DFT results

When glassy Si-H-N (16 at.% H and 6 at.% N, balance Si, ρ = 2.285 g/cm³) is calculated with r²SCAN+rVV10 (remark: a learned potential made the glass), the isotropic pressure is 2.1 GPa. We ran r²SCAN+rVV10 on glassy Si0.93O0.07 (ρ = 2.376 g/cm³) (remark: a learned potential made the glass) and found that its isotropic pressure is 1.6 GPa.